DFT results

When Bi2SO6 (space group C2/c) is calculated with GGA-PBEsol, the lowest zone-center optical phonon frequency (negative if imaginary) is 61.78 cm⁻¹.

We ran GAM on Ga substituting for In in ZrPdIn2 (space group P4/mmm) (1 in 16) and found that its electronic DOS in a window of about ±0.4 eV centered on the Fermi energy is 0.465 states/eV per atom.

We ran TM on Zr substituting for Sc in MgScCrS4 (space group Imma) (1 in 4) (remark: doubtful: the moment doesn't fit the electron count, so bands are partly filled on this k-mesh) and found that its total magnetization of the cell is 12.56 μB and its maximum local spin moment is 3.023 μB.

We ran HSE06 hybrid DFT on hexagonal ordered Hf0.5Zr0.5N (space group P63/mmc) (remark: doubtful: it includes the strain energy of another functional's geometry) and found that its formation energy per atom is -1.87 eV/atom.

We ran r²SCAN+rVV10 on a cubic NaLi2Sb(110) slab (space group Fm-3m) (21.5 Å thick) (remark: doubtful: it includes the strain energy of another functional's geometry) and found that its surface energy per unit area is 0.65 J m-2.

When a rhombohedral Hf3C2(11-20) slab (space group R-3m) (9.8 Å thick) is calculated with HSE06 hybrid DFT, the electronic DOS in a window of about ±0.2 eV centered on the Fermi energy is 0.479 states/eV per atom.

We ran GGA-PBEsol on triclinic La8CuSn2 (space group P-1) and found that its elastic-constant Debye temperature TD is 139.6 K.

When a monoclinic CrRh2Te4(001) slab (space group C2/m) (11.8 Å thick) is calculated with PBEsol+DMFT, the highest long-lived on-site d-electron moment in the paramagnetic (PM) phase is 3.158 μB and the max. instantaneous d moment is 3.445 μB.

We ran SCAN on tetragonal Al2SnTe (space group I-42d) and found that its computed largest Eg near the Fermi energy is 1.326 eV and its computed HOMO-LUMO gap is 1.326 eV.

When a (110) surface slab of PdNi4 (parent-cubic {210} orientation, thickness of about 8 Å, with replacement of the outermost nickel by platinum) is calculated with HSEsol, the electronic DOS in a window of about ±0.2 eV centered on the Fermi energy is 0.236 states/eV per atom, the spin polarization ratio near the Fermi energy is 8.79 % and the maximum local spin moment is 1.362 μB.

When the (010) surface of TlCNS (space group Pbcm) (6.7 Å film) is calculated with GGA-PBEsol, the EA is 3.73 eV.

When ScTi5Co6 (space group Immm) is calculated with GGA-PBEsol, the longitudinal sound velocity vl (polycrystalline) is 5.992 km/s, the polycrystalline shear wave velocity is 2.911 km/s and the elastic-constant Debye temperature TD is 414.1 K.

We ran r2SCAN meta-GGA on a tetragonal Ru4CoAl5(110) slab (space group P4/mmm) (6.3 Å thick) and found that its average nearest-neighbor distance is 2.532 Å, its distance between the top and bottom atomic planes of the slab is 4.204 Å and its shortest interatomic distance is 2.467 Å.

When tetragonal MgZrSb (space group I4/mmm) is calculated with PET-OMat-S (machine-learned potential), the G_Hill is 32.70 GPa, the isotropic Young's modulus in the Voigt–Reuss–Hill (VRH) scheme is 84.81 GPa, the elastic modulus C11 is 99.93 GPa, the elastic modulus C12 is 61.78 GPa, the elastic modulus C13 is 39.11 GPa and the elastic modulus C33 is 147.9 GPa.

When vanadium substituting for Nb in orthorhombic Nb2NiSi2 (space group Immm) (with 25% vanadium) is calculated with TM, the electronic DOS in a window of about ±0.4 eV centered on the Fermi energy is 0.406 states/eV per atom.

We ran HSE06 hybrid DFT on monoclinic Zr4GeP2 (space group P21/m) and found that its electronic DOS in a window of about ±0.4 eV centered on the Fermi energy is 0.359 states/eV per atom.

We ran r2SCAN meta-GGA on the (010) surface of PtPdSi2 (space group P21/m) (3.6 Å film) and found that its surface energy per unit area is 1.27 J m-2.

When a cubic MgLaZnIn(110) slab (space group F-43m) (5.1 Å thick) is calculated with HSE06 hybrid DFT, the work function is 3.35 eV.

When orthorhombic PrNiON (space group Pmmm) is calculated with GGA-PBEsol, the net magnetization is 0.34 μB/atom.

When a cubic Cs2NaAlF6(110) slab (space group Fm-3m) (9.1 Å thick) is calculated with GGA-PBEsol, the VBM depth below vacuum is 7.18 eV.

We ran OFR2 on trigonal HgSnS (space group P3m1) (remark: doubtful: the gap is so narrow that the bands may be inverted) and found that its hole effective mass (harmonic mean over directions) is 0.449 m_e.

When NbVMn2 (space group P4/mmm) is calculated with GGA-PBEsol (remark: without LO-TO splitting), the highest-frequency Γ mode without LO–TO splitting is 352 cm⁻¹.

When tetragonal Y2CuO4 (space group I4/mmm) is calculated with PBEsol+DMFT, the highest long-lived on-site d-electron moment in the paramagnetic (PM) phase is 0.237 μB, the max. instantaneous d moment is 0.796 μB and the QP mass enhancement is 2.064.

When a rhombohedral Bi2SbTe(11-20) slab (space group R-3m) (11.5 Å thick) is calculated with HSE06 hybrid DFT (remark: doubtful), the work function is 4.27 eV.